Simulation summary

* Ga₄Al₄P₇Sb (No. 6): PET-MAD-S 1.6 (machine-learned potential) (remark: without LO-TO splitting) highest-frequency Γ mode without LO–TO splitting 449 cm-1